Simulation summary

single Cl adatom on bare rutile TiO2(110) / transition-state theory on r2SCAN+rVV10 (remark: this method missed its lab check on barriers; the search for paths was incomplete; may depend on the cell and k-mesh; depends on the slab's thickness) / adatom hop rate per path along the easy diffusion direction at 25 °C 3.3e+09 s⁻¹ / adatom hop rate per path along the easy diffusion direction at 100 °C 1.4e+10 s⁻¹ / adatom hop rate per path along the easy diffusion direction at 250 °C 7e+10 s⁻¹ / adatom hop rate per path along the easy diffusion direction at 400 °C 1.7e+11 s⁻¹
the aqueous cleavage of the Cd-Te bond of Cd(OH)(H2O)2-TeH (a cluster model of CdTe) by water, 3 further explicit waters, in pure water, hydrolysis / LC-ωPBE-D3(BJ)/SMD//B3LYP-D4 (remark: this method missed its lab check; a structure keeps a stray imaginary mode; includes the metal's uptake of water; the metal may hold too few waters) / complexation free energy at 25 °C (reactant complex minus separated reactants) -1.3 kJ mol⁻¹ / free energy change from the separate reactants to the Cd-Te bond-breaking transition state at 25 °C 55.4 kJ mol⁻¹ / ΔG of the product complex vs. separated reactants (25 °C) 47.0 kJ mol⁻¹
MgO, nitrogen-titanium pair (N<sub>O</sub>–Ti<sub>Mg</sub>), charge +2, spin 1/2, about C2v symmetry, nucleus: Mg with 5 O at 2.03 to 2.17 Å and 1 N at 2.18 Å, 2.18 Å from the atom with the most spin, mean of 4 alike / DD-PBE0 on HSE06 geometries (remark: the isotropic part lacks core polarization) / ²⁵Mg isotropic hyperfine coupling constant 0.41 MHz / b(²⁵Mg) = (A∥ − a)/2 -0.91 MHz
initially bare α-quartz SiO2(0001), closed by siloxane bridges, after replacing 2.8 O per nm² by S, surface area of 1.44 nm² per cell / r2SCAN+rVV10 (remark: from a provisional projection) / mean ICOHP in the unmodified structure for the back bonds to O that remain intact when surface Si binds 2 added S and is lifted -9.14 eV / average ICOHP of the intact Si–O back bonds after modification for a lifted surface Si atom bonded to 2 added S -8.11 eV
zinc-blende InP in F-43m, Na on In's site, net spin 0 μB at charge 0 and 1 μB at charge -1 / HISS (remark: the spin is unsure) / mass-weighted structural difference ΔQ = (Σ m<sub>i</sub> ΔR_i²)^½ between charge states 0 and -1 11.16 amu^½ Å / ΔR<sub>max</sub> between charge states 0 and -1 1.05 Å
O_i point defect near the interface of a-Al<sub>2</sub>O<sub>3</sub> on a-In<sub>3</sub>GaZn<sub>2</sub>O<sub>8</sub>, 1.4 Å into the amorphous Al2O3 from interface 2, bonded to 1 Al + 2 O at charge +2, bonded to 3 Al + 1 In at charge -2, Fermi level at the VBM of amorphous In3GaZn2O8, against O2 molecules / HSE06 (remark: one site in one model; not checked against measurements) / ΔE<sub>f</sub>, charge state +2 1.00 eV / ΔE<sub>f</sub>, charge state +1 0.94 eV / ΔE<sub>f</sub>, charge state 0 1.11 eV / ΔE<sub>f</sub>, charge state -1 2.78 eV
the gas-phase protolysis WBr5 + (CH3)2NNH2 → W(CH3N(CH3)NH)Br4 + HBr / ωB97X-D3(BJ) / Δ<sub>r</sub>S(298 K, 1 bar) -35.2 J/(mol K) / ΔZPE_rxn -12.0 kJ mol⁻¹
the reaction SiH3CH3* → CH3* + SiH3* on Si-terminated PtSi(011) (axes b < a < c) precovered with 5.1 F per nm², 1.58 nm² cell / optB88-vdW//rev-vdW-DF2 (remark: the same calculation in rev-vdW-DF2 missed its lab check on clean surfaces' barriers; it binds differently on the clean surface) / E<sub>TS</sub>(covered) − E<sub>TS</sub>(clean), both relative to the gas phase 0.71 eV
gas-phase ligand exchange between SiHCl<sub>2</sub>CH<sub>3</sub> and Al(CH<sub>3</sub>)<sub>3</sub> to form SiHCl(CH<sub>3</sub>)<sub>2</sub> and Al(CH<sub>3</sub>)<sub>2</sub>Cl / CCSD(T)//ωB97X-D3(BJ) (remark: not checked against measurements) / H(TS) − H(separated reactants) at 298 K on the singlet (S = 0) surface 74.9 kJ mol⁻¹
clean Ru(0001), Hf atom (bonded to 4 O, and to Ru of the surface) of intact adsorbed Hf(OEt)4, surface coverage 0.63 nm⁻² / RPBE ΔSCF on r2SCAN+rVV10 geometries (remark: not checked against measurements; less sure for a transition metal in a compound) / core-level Hf 4f7/2 binding-energy shift (relative to Hf bonded to 4 O in gaseous Hf(OEt)4, after adding the adsorbate-free surface's work function) -1.07 eV
3C-SiC, copper at the carbon position (Cu<sub>C</sub>), q = +2, S = 1/2, no scattering by free electrons or holes / PBEsol (partly with r2SCAN force constants) + T-matrix and Boltzmann transport (remark: the same calculation in r2SCAN missed its lab check on dopants that give free carriers; the defect's scattering is probably a little low; leaves out scattering by the defect's spin or reorientation; may not be converged in the phonon mesh; rough, as its electronic state depends on the k-points; sensitive to a small gap between the defect's levels) / lattice thermal conductivity κ<sub>L</sub> (300 K, 1e17 defects/cm³) 479 W/mK / κ<sub>ph</sub> (T = 300 K, n<sub>def</sub> = 1 × 10¹⁸ cm⁻³) 451 W/mK / κ<sub>ph</sub> (T = 300 K, n<sub>def</sub> = 1 × 10¹⁹ cm⁻³) 329 W/mK / κ<sub>ph</sub> (T = 300 K, N<sub>def</sub> = 1 × 10²⁰ cm⁻³) 135 W/mK
SiH2I2 adsorbed on Si-terminated TaSi2(10-12) precovered with 11.8 Si per nm², 1.53 nm² cell / optB88-vdW//rev-vdW-DF2 (remark: the same calculation in rev-vdW-DF2 missed its lab check on clean surfaces; an adsorbed state may be short-lived; it may split as it lands; it binds differently on the clean surface) / change in adsorption energy relative to the clean surface (positive = weaker binding) 0.32 eV
H at an interstitial site in amorphous In-Y oxide (In:Y = 5:1 at. ratio) / HISS (remark: a learned potential made the glass; not checked against measurements; in r2SCAN it would probably ionise first at some sites) / σ of the lowest single-hop E<sub>m</sub> over sites (H transfer from metal to metal, charge -1) 0.40 eV
bismuth at the coincidence interface of copper (111) with silicon-terminated 3C-SiC(111), one impurity atom per 0.72 nm², near-coincidence match of 13:9 surface cells, in-plane rotation 13.9°, misfit accommodated by straining SiC -1.4% and -1.4% / RPBE (remark: not checked against measurements; an idealized interface, with no sites tried inside the SiC) / segregation energy at the most stable site, relative to a substitutional site in bulk Cu (negative = favorable segregation) -0.61 eV
interstitial oxygen near the interfaces of SiO<sub>2</sub> on the polar basal faces of 4H-SiC, 2.2 Å into the 4H-SiC from interface 2, the C face, (000-1), of 4H-SiC against SiO2, bonded to 3 Si at charge +2, bonded to 1 C + 2 Si at charge -2 / HSE06 (remark: one site in one model; a metastable level; involves a charge that breaks a bond of the interface's own; this method missed its lab check) / -1/-2 CTL referenced to the VBM of amorphous SiO<sub>2</sub> 5.34 eV / CTL (-1/-2) depth below the a-SiO<sub>2</sub> CBM 2.13 eV
clean Rh(111), band of the rock of CH3 bonded to N (the 3rd highest in wavenumber of 3 such; one mode per cell) at the reacting site after the step SiMe3(NMe2) → SiMe3* + NMe2*, in-plane cell area of 1.0 nm² / rev-vdW-DF2 (remark: not checked against measurements; the product may have lower forms) / per-cell infrared absorption intensity for light polarized normal to the surface 0.0 km/mol
wurtzite AlN in P63mc, O on N's site next to Ti on Al's site, charge 0, spin 1, about Cs symmetry, nucleus: Al with 4 N at 1.85 to 1.90 Å, 3.19 Å from the atom with the most spin / DD-PBE0 on HSE06 geometries (remark: the isotropic part lacks core polarization) / ²⁷Al isotropic hyperfine coupling constant 3.54 MHz / ²⁷Al anisotropic hyperfine constant b (A∥ = a + 2b) -0.41 MHz
monoclinic HfO<sub>2</sub> in P2<sub>1</sub>/c, scandium-tin pair (Sc<sub>Hf</sub>–Sn<sub>Hf</sub>), charge 0, spin 1/2, about C1 symmetry, nucleus: Sn with 7 O at 2.03 to 2.42 Å, part of the defect, 5.83 Å from the atom with the most spin / r2SCAN on HSE06 geometries (remark: the isotropic part lacks core polarization) / a<sub>iso</sub>(¹¹⁹Sn) 6.99 MHz / A<sub>dip</sub>(¹¹⁹Sn) (A∥ = A<sub>iso</sub> + 2A_dip) -0.13 MHz
Cl diffusion along the Σ5 (001) twist grain boundary in fcc Ir / r²SCAN (remark: this method missed its lab check; may depend on the cell's width) / minimum activation energy over directions, referenced to bulk diffusion -0.70 eV / Q<sub>gb</sub>,min − Q<sub>bulk</sub> + E<sub>seg</sub> -2.86 eV
the gas-phase protolysis SiBr2Cl2 + HCl → SiBrCl3 + HBr / ωB97X-D3(BJ) / Δ<sub>r</sub>S(298 K, 1 bar) -2.5 J/(mol K) / ΔZPE_rxn -0.4 kJ mol⁻¹
surface reaction Al(CH<sub>3</sub>)<sub>2</sub>Cl(ads) → Al(CH<sub>3</sub>)Cl(ads) + CH<sub>3</sub>(ads) on Al/Sc-terminated Al<sub>3</sub>Sc(111) with preadsorbed Sc at a coverage of 10.3 nm⁻², in-plane cell area 1.16 nm² / optB88-vdW//rev-vdW-DF2 (remark: the same calculation in rev-vdW-DF2 missed its lab check on clean surfaces' barriers; the barrier may be too high, as the path starts above the reactants' lowest state) / TS energy vs. gas-phase reactant -2.34 eV
4H-SiC:Zn (P63mc, [Zn] = 1.3×10²¹ cm⁻³, 2.78% of C sites), periodic neutral impurity centers of 3m symmetry, hexagonal site with a first shell of 4 Si, pristine r2SCAN lattice vectors, non-SOC calculation / HSE06 on r2SCAN geometries (remark: not checked against measurements; another form is close in energy, and other methods may prefer it) / ΔE<sub>V</sub> on doping (host-core aligned) -0.164 eV / spectral weight retained by the valence band edge 78 % / Zn-projected weight of the valence-band edge 0.6 % / valence band edge spin splitting (minority minus majority) 0.032 eV / E<sub>C</sub>(doped) − E<sub>C</sub>(undoped) with the host cores aligned 0.057 eV / spectral weight retained by the conduction band edge 92 %
ZnS in F-43m, Sc on Zn's site at the intrinsic stacking fault on (111), charge +1 / r²SCAN (remark: not checked against measurements) / dopant segregation energy at the site closest to the fault plane, taken from the side of the polar fault with the lower dopant energy, negative values meaning segregation is favored -0.051 eV
bilayer of H-MoSTe (Te-Mo-S from the bottom) on MoSe2 midway between AbA BcB and AbA CaC stacking, stacking written from the bottom layer up, anion sites capitalized, lattice mismatch fully accommodated by strain / rev-vdW-DF2 (remark: not checked against measurements; sensitive to the choice of valence shells) / relative energy with respect to AbA BcB stacking 12.21 meV per unit cell / d<sub>int</sub> (distance between the layers' facing atomic planes) 3.477 Å
MgZn<sub>3</sub>Se<sub>4</sub> in P-43m, cobalt at the magnesium position (Co<sub>Mg</sub>), chemically ordered alloy / r²SCAN / unpaired-spin count for q = +1 4 / unpaired-spin count for q = 0 3 / unpaired-spin count for q = -1 2 / m<sub>loc</sub>(Co), q = +1, PAW-sphere projection 2.62 μB / m<sub>loc</sub>(Co), q = 0, PAW-sphere projection 2.45 μB / m<sub>loc</sub>(Co), q = -1, PAW-sphere projection 1.86 μB
InAl<sub>3</sub>As<sub>4</sub> in P-43m, lithium at the indium position (Li<sub>In</sub>), ordered structure, atoms exchanged with the bulk elements / rev-vdW-DF2 with HSE06 band edges (remark: not checked against measurements) / formation energy ΔE<sub>f</sub> with the Fermi level at the center of the bandgap 0.29 eV / defect charge state q (E<sub>F</sub> at midgap) -2 e
amorphous oxide of Ga and Zn in the atomic ratio 2:1, Ga atom (bonded to 4 O; 3.66 Å from the defect) at interstitial H (charge -1; as H on metal; nearest metals Ga at 1.6 Å, Zn at 1.8 Å, Ga at 2.9 Å, Ga at 3.2 Å and Zn at 3.2 Å) / r²SCAN (remark: such values missed their lab check; a learned potential made the glass; usually not the lowest form at this charge) / C_Q (e²qQ/h) of ⁷¹Ga -15.4 MHz / EFG asymmetry parameter η 0.42
amorphous oxide of In and Zn in the atomic ratio 1:1, O atom (of a hydroxyl; neighbours In at 2.17 Å (which has 5 O), Zn at 2.18 Å (5 O), In at 2.36 Å (5 O); H at 0.985 Å; 0.98 Å from the defect) at interstitial H (charge -1; as a hydroxyl; nearest metals Zn at 2.5 Å, Zn at 2.5 Å, In at 2.6 Å, In at 2.9 Å and In at 3.1 Å) / HSE06 ΔSCF on r2SCAN geometries (remark: a learned potential made the glass; it may ionize in a larger cell; metals trap two of the electrons, and in HSE06 such forms are almost never as stable as charge +1; includes a lasting rearrangement of the glass; without the cell's charged background, about 0.2 eV higher per unit of positive charge) / ΔE<sub>B</sub>(O 1s) with respect to the pristine-film O average 1.53 eV
structural model 2 of SiO<sub>2</sub> on (001)-oriented Si, O atom (bonded to 2 Si at 1.62 to 1.64 Å with an angle of 133°; 2.6 Å from the defect's centre; 1.5 Å into the amorphous SiO2 from the interface) at interstitial H (charge 0; spin moment 1 μB; 0.1 Å into the Si from the interface) in a stack / PBEsol ΔSCF on HSE06 geometries (remark: atoms' shifts narrowly missed their lab check; one small model of the interface; the mean of any spin-split line) / O 1s binding energy shift relative to the average inside the defect-free amorphous SiO<sub>2</sub> -0.61 eV
amorphous mixed oxide of indium, gallium and zinc in the atomic proportions 3:2:1, Ga atom (bonded to 4 O; 2.37 Å from the defect) at an O vacancy holding two H (charge +2; as one H on metal and a hydroxyl; the missing O was bonded to 2 In and 1 Ga; nearest metals In at 2.0 Å, In at 2.1 Å, Ga at 2.8 Å, Ga at 3.0 Å and Ga at 3.4 Å) / HSE06 on r2SCAN geometries (remark: such values missed their lab check; a learned potential made the glass) / C_Q (e²qQ/h) of ⁷¹Ga -23.4 MHz
TaF<sub>5</sub> on CH<sub>3</sub>CH(CH<sub>2</sub>)CH<sub>3</sub>-covered, Al-terminated Al<sub>3</sub>Ta(110) (CH<sub>3</sub>CH(CH<sub>2</sub>)CH<sub>3</sub> coverage 3.6 nm⁻²), in-plane cell area 1.4 nm² / r2SCAN+rVV10//rev-vdW-DF2 (remark: the same calculation in rev-vdW-DF2 missed its lab check on clean surfaces; the layer rearranges into a higher form than its reference, and a lower one may exist; an adsorbed state may be short-lived) / chemisorption or physisorption energy (negative if bound) -1.66 eV / change in adsorption energy relative to the clean surface (positive = weaker binding) 0.91 eV
reaction Ni(iPr-dad)2* → Ni(CH3CH(CH3)NCHCHNC(CH3)CH3)(iPr-dad)* + H* on Al/Ni-terminated NiAl(110) precovered with 21.9 Ni per nm², 1.64 nm² cell, iPr-dad: 1,4-diisopropyl-1,4-diazabutadiene / harmonic transition-state theory on RPBE//rev-vdW-DF2 (remark: may be too fast, as any rise to the separated fragments isn't counted; the reactant is unbound in this method, so this means little) / log₁₀ of the forward rate constant k<sub>f</sub> (s⁻¹) at 200 °C 5.2 / log₁₀ of the forward rate constant k<sub>f</sub> (s⁻¹) at 300 °C 6.6 / log₁₀ of the forward rate constant k<sub>f</sub> (s⁻¹) at 400 °C 7.6